crystal, symmetry, system, method, result
TcPdO4, P21/c, "+3% biaxial strain in the (001) plane, other dimensions held", r²SCAN, average nearest-neighbor distance 1.931 Å; minimum first-shell coordination distance d_min of O 1.891 Å; longest O–X distance (X = first-shell neighbor) 2.199 Å
LiLaO2, P4/nmm, constrained to the LiYO2 lattice, GGA-PBEsol, average nearest-neighbor distance 2.049 Å; mean radius of the first coordination shell around the lanthanum site 2.081 Å
Y5AgSe8, I-4, "[001], [100] shear strain component = +2.25%", r²SCAN, average nearest-neighbor distance 2.844 Å; minimum first-shell coordination distance d_min of Y 2.840 Å; longest Y–X distance (X = first-shell neighbor) 3.296 Å
open-framework Si (Si24), Cmcm, "uniaxial [001] strain of +1.6%, laterally clamped", HSE06, average nearest-neighbor distance 2.344 Å; minimum first-shell coordination distance d_min of Si 2.338 Å; longest Si–X distance (X = first-shell neighbor) 2.386 Å